According to DFT-PBEsol, VAs [I41md] (remark: doubtful: two programs disagree under PBEsol) has a k at 589 nm of 2.622.

According to DFT-r2SCAN, Ru2Si [P-62m] (remark: doubtful: two programs disagree under PBEsol) has a k at 589 nm of 4.062 and a k at 193 nm of 1.937.

At the DFT-PBEsol level, FeCo4Ga5 [P4/mmm] (remark: doubtful: two programs disagree under PBEsol) shows a k at 589 nm of 2.897 and an optical constant n at 193 nm of 2.491.

According to HSE12s, Pb3CdSe4 [I4/mmm] (remark: doubtful) has a k at 589 nm of 1.243.

According to mBJ, Pb4SSe2Te [F222] (remark: doubtful) has a k at 589 nm of 1.287.

At the DFT-r2SCAN level, CuCd2GaS4 [Pmn21] (remark: doubtful) shows a k at 589 nm of 0.159.

According to DFT-PBEsol, CdHg3MgSe5 [Imm2] (at 1.5 GPa) (remark: doubtful) has a k at 589 nm of 0.911.

At the DFT-r2SCAN level, Ca2CdCuO4 [Cmmm] (remark: doubtful: two programs disagree under PBEsol) shows a k at 589 nm of 1.142.

According to TASK, InGa3PSb3 [Amm2] (biaxial ε∥ = -3%, (100) plane) (remark: doubtful) has a k at 589 nm of 0.407.

At the DFT-r2SCAN level, V4GaGe [P4/mmm] (remark: doubtful: two programs disagree under PBEsol) shows a k at 589 nm of 3.049.

At the DFT-PBEsol level, Lu3ScSb4 [Pm-3m] (+1.5% uniaxial strain parallel to [111]) (remark: doubtful) shows a k at 589 nm of 2.202.

According to DFT-r2SCAN, Sr2Ca2AsBiO [I4mm] (biaxial ε∥ = +1.5%, (110) plane) (remark: doubtful) has a k at 589 nm of 0.234.